Computed values

crystal & system & theory & remark & reaction energy for separately adsorbed reactants and products [eV] \\
\hline
the reaction RuO(acac)* → Ru(acac)* + O* on Ru(10-15) & acac: acetylacetonate & r2SCAN+rVV10//rev-vdW-DF2 & this method puts whole depositions too far uphill & -0.45 \\
the reaction CH2NH2* → CHNH2* + H* on Co/Si-terminated CoSi2(110) & - & RPBE//rev-vdW-DF2 & not checked against measurements & 0.37 \\